DFT results

Rh at the Σ5 (310)[001] symmetric tilt grain boundary in fcc Cu, substituting for Cu 3.3 Å from the boundary plane, one solute atom per 0.81 nm²
functional: r2SCAN
remark: this method missed its lab check
segregation energy from substitutional solution in bulk copper (negative when the solute is bound): 0.02 eV